Formula & Method & net charge of the adsorbed species by Bader analysis [e] & Adsorption-induced work function shift Δφ for a surface area of 1.2 nm² per adsorbate [eV] & top harmonic vibrational frequency of the adsorbed species [cm-1] \\
\hline
CHC(CH)N/Mo(111) & rev-vdW-DF2 & -2.24 & -0.13 & 2999 \\